Computed values

compound; symmetry; theory; result
MgCu2-type Al2Sr; Fd-3m, No. 227; r2SCAN; DOS at the Fermi level 0.44 per eV per atom
Bi3CuLa5; P63/mcm, No. 193; r2SCAN+rVV10; formation energy per atom -0.9 eV per atom
NiAgNa2Br6; P1, No. 1; r2SCAN+U+rVV10; "4d orbital population per Ag atom (occupied states) 9.7; Ag 4d-band center vs. VBM (occupied states) -3.18 eV; 3d orbital population per Ni atom (occupied states) 8.3; Ni 3d-band center vs. VBM (occupied states) -3.58 eV; 4p orbital population per Br atom (occupied states) 5.5; Br 4p-band center vs. VBM (occupied states) -1.76 eV"
InSr4Ba3; P4/mmm, No. 123; r2SCAN; "modulus of rigidity 8.6 GPa; E-modulus 21.1 GPa; Poisson's ratio σ 0.22; crystallographic density D_x 3.37 g cm⁻³; K 12.6 GPa; universal anisotropic index 0.76"
Tl3CeSb2Se6; C2/m; r2SCAN+rVV10; "average net Bader charge per Tl atom 0.54 e; average net Bader charge per Ce atom 1.77 e; average net Bader charge per Sb atom 1.04 e; average net Bader charge per Se atom -0.91 e"
ZnSbO2Br; P21/m; HSE06; computed electronic band gap 3.5 eV
NaPb2GaO6; R3; r2SCAN shifted to the HSE06 gap; "computed absorption threshold measured from the band-gap energy 0.35 eV; direct-transition absorption onset at α = 10 × 10⁴ cm⁻¹ 2.52 eV; direct contribution to the absorption coefficient at 589 nm 3.7 per μm; ideal solar cell efficiency for a 0.5 μm thick absorber with direct absorption only 22.3 %"
Mo2N; P63/mmc, No. 194; r2SCAN; "reflectance trough wavelength 490 nm; dip reflectivity R_dip 47 %"